Computed values

According to ωB97X-D3(BJ), the gas-phase protolysis MoO2F2 + HN(CH3)2 → MoO2(N(CH3)2)F + HF has a molar activation entropy from infinitely separated reactants along the singlet reaction path at 1 bar and 298 K of -167.4 J/(mol K) and a ZPE correction to the singlet barrier height measured from the isolated reactants of -3.0 kJ mol⁻¹.
According to ωB97X-D3(BJ), the gas-phase abstraction reaction of F atoms with RhH(CO)₄ to give Rh(CO)₄ and HF has a ΔS‡(298 K, 1 bar) relative to separated reactants on the doublet surface of -100.7 J/(mol K) and a ΔZPE‡ (doublet, relative to separated reactants) of -4.3 kJ mol⁻¹.
At the ωB97X-D3(BJ) level, gas-phase ligand exchange between MoO₂F₂ and SiCl₄ to form MoO₂ClF and SiCl₃F shows a molar activation entropy from infinitely separated reactants along the singlet reaction path at 1 bar and 298 K of -167.3 J/(mol K) and a ZPE correction to the singlet barrier height measured from the isolated reactants of 2.6 kJ mol⁻¹.
At the ωB97X-D3(BJ) level, gas-phase ligand exchange between SiH₃N(CH₃)₂ and SiF₄ to form SiH₂FN(CH₃)₂ and SiHF₃ shows a molar activation entropy from infinitely separated reactants along the singlet reaction path at 1 bar and 298 K of -163.6 J/(mol K) and a ZPE correction to the singlet barrier height measured from the isolated reactants of 7.5 kJ mol⁻¹.
According to ωB97X-D3(BJ), the oxidative addition Rh(CH₂CHCH₂)(CO)(g) + HF(g) → RhH(CH₂CHCH₂)F(CO)(g) has a molar activation entropy from infinitely separated reactants along the singlet reaction path at 1 bar and 298 K of -141.9 J/(mol K) and a ZPE correction to the singlet barrier height measured from the isolated reactants of -1.5 kJ mol⁻¹.
At the ωB97X-D3(BJ) level, the vapor-phase reaction Cp₂WH₂ + TiCl₄ ⟶ Cp₂W(H)Cl + TiHCl₃ shows a molar activation entropy from infinitely separated reactants along the singlet reaction path at 1 bar and 298 K of -175.8 J/(mol K) and a ZPE correction to the singlet barrier height measured from the isolated reactants of 3.2 kJ mol⁻¹.
According to ωB97X-D3(BJ), the gas-phase conversion of SiH₂I₂ to SiH₂IOCH₂CH₃ via protonolysis by CH₃CH₂OH with release of HI has a molar activation entropy from infinitely separated reactants along the singlet reaction path at 1 bar and 298 K of -177.4 J/(mol K) and a ZPE correction to the singlet barrier height measured from the isolated reactants of 4.3 kJ mol⁻¹.
At the ωB97X-D3(BJ) level, the gas-phase protolysis TaBr4Cl + HCl → TaBr3Cl2 + HBr shows a molar activation entropy from infinitely separated reactants along the singlet reaction path at 1 bar and 298 K of -142.8 J/(mol K) and a ZPE correction to the singlet barrier height measured from the isolated reactants of -3.5 kJ mol⁻¹.
At the ωB97X-D3(BJ) level, the gas-phase conversion of Ti(CH₃O)₃F to Ti(CH₃O)₄ via protonolysis by CH₃OH with release of HF shows a molar activation entropy from infinitely separated reactants along the singlet reaction path at 1 bar and 298 K of -171.1 J/(mol K) and a ZPE correction to the singlet barrier height measured from the isolated reactants of -3.0 kJ mol⁻¹.
According to ωB97X-D3(BJ), the gas-phase silylation MoH2(EtCp)2 + SiH4 → MoH(EtCp)2(SiH3) + H2 has a molar activation entropy from infinitely separated reactants along the singlet reaction path at 1 bar and 298 K of -164.8 J/(mol K) and a ZPE correction to the singlet barrier height measured from the isolated reactants of 0.0 kJ mol⁻¹.
According to ωB97X-D3(BJ), the gas-phase conversion of Rh(CH₃O)F₅ to Rh(CH₃O)₂F₄ via protonolysis by CH₃OH with release of HF (remark: spin-contaminated; a ground state's spin is unsure) has a ΔS‡(298 K, 1 bar) relative to separated reactants on the doublet surface of -179.5 J/(mol K) and a ΔZPE‡ (doublet, relative to separated reactants) of -3.4 kJ mol⁻¹.
According to ωB97X-D3(BJ), the gas-phase conversion of SiF₃OH to SiF₂(OH)₂ via protonolysis by H₂O with release of HF has a molar activation entropy from infinitely separated reactants along the singlet reaction path at 1 bar and 298 K of -163.9 J/(mol K) and a ZPE correction to the singlet barrier height measured from the isolated reactants of 4.5 kJ mol⁻¹.
At the ωB97X-D3(BJ) level, the gas-phase abstraction RhCl(CO)2 + GeH3 → Rh(CO)2 + GeH3Cl shows a ΔS‡(298 K, 1 bar) relative to separated reactants on the doublet surface of -143.5 J/(mol K) and a ΔZPE‡ (doublet, relative to separated reactants) of 4.0 kJ mol⁻¹.
According to ωB97X-D3(BJ), the silylation channel of the gas-phase SiF₄ + SiHCl₃ reaction leading to SiCl₃SiF₃ + HF has a molar activation entropy from infinitely separated reactants along the singlet reaction path at 1 bar and 298 K of -149.1 J/(mol K) and a ZPE correction to the singlet barrier height measured from the isolated reactants of -6.1 kJ mol⁻¹.
According to ωB97X-D3(BJ), the gas-phase protolysis GeClI3 + HI → GeI4 + HCl has a molar activation entropy from infinitely separated reactants along the singlet reaction path at 1 bar and 298 K of -146.2 J/(mol K) and a ZPE correction to the singlet barrier height measured from the isolated reactants of -1.6 kJ mol⁻¹.
At the ωB97X-D3(BJ) level, the oxidative addition Pt(CH₂CHCH₂)₂(g) + GeH₄(g) → PtH(CH₂CHCH₂)₂(GeH₃)(g) shows a molar activation entropy from infinitely separated reactants along the singlet reaction path at 1 bar and 298 K of -139.6 J/(mol K) and a ZPE correction to the singlet barrier height measured from the isolated reactants of 4.8 kJ mol⁻¹.
At the ωB97X-D3(BJ) level, gas-phase ligand exchange between SiH₂ICH₂CH₃ and Zn(C₂H₅)₂ to form SiH₂(CH₂CH₃)₂ and Zn(C₂H₅)I shows a molar activation entropy from infinitely separated reactants along the singlet reaction path at 1 bar and 298 K of -195.4 J/(mol K) and a ZPE correction to the singlet barrier height measured from the isolated reactants of 3.1 kJ mol⁻¹.
According to ωB97X-D3(BJ), the gas-phase oxidative addition Rh(EtCp) + CH3CH2I → Rh(C2H5)(EtCp)I has an entropy of activation at 298 K and 1 bar relative to the separated reactants on the triplet path of -182.8 J/(mol K) and a zero-point vibrational energy (ZPVE) contribution to the enthalpy of activation from the isolated reactants on the triplet surface of -1.0 kJ mol⁻¹.
At the ωB97X-D3(BJ) level, the gas-phase oxidative addition IrCl3 + HI → IrHCl3I shows an entropy of activation at 298 K and 1 bar relative to the separated reactants on the triplet path of -141.1 J/(mol K) and a zero-point vibrational energy (ZPVE) contribution to the enthalpy of activation from the isolated reactants on the triplet surface of 1.6 kJ mol⁻¹.
According to ωB97X-D3(BJ), the gas-phase conversion of ReF₆ to Re(HCOO)F₅ via protonolysis by HCOOH with release of HF has a ΔS‡(298 K, 1 bar) relative to separated reactants on the doublet surface of -176.9 J/(mol K) and a ΔZPE‡ (doublet, relative to separated reactants) of 5.6 kJ mol⁻¹.
According to ωB97X-D3(BJ), the gas-phase protolysis Ir(EtCp)(CO)2 + HI → IrI(CO)2 + EtCpH (EtCpH: 1-ethylcyclopentadiene) has a molar activation entropy from infinitely separated reactants along the singlet reaction path at 1 bar and 298 K of -151.9 J/(mol K) and a ZPE correction to the singlet barrier height measured from the isolated reactants of -0.7 kJ mol⁻¹.